Simulation summary

r2SCAN+rVV10 predicts that KNa₂AsS₄ (No. 121) has a directional harmonic mean hole mass ⟨1/mh*⟩⁻¹ of 1.597 mₑ.

WC gives ordered BaSi₀.₅Ge₀.₅Se₃ (No. 5) (remark: doubtful) a directional harmonic mean hole mass ⟨1/mh*⟩⁻¹ of 0.996 mₑ.

HSE06+D3(BJ) predicts that HfSn₂S₄Se₂ (No. 8) has a directional harmonic mean hole mass ⟨1/mh*⟩⁻¹ of 0.454 mₑ and a mixing energy relative to Sn₃S₄Se₂ and Hf₃S₄Se₂ in the Cm structure of 46.17 meV per atom.

r2SCAN predicts that MgZrIrIn (No. 216) has a directional harmonic mean hole mass ⟨1/mh*⟩⁻¹ of 0.544 mₑ, a Voigt–Reuss–Hill shear modulus of 54.64 GPa, a Hill-averaged Young's modulus of 145.2 GPa, a C11 of 171.4 GPa and a C12 of 125.8 GPa.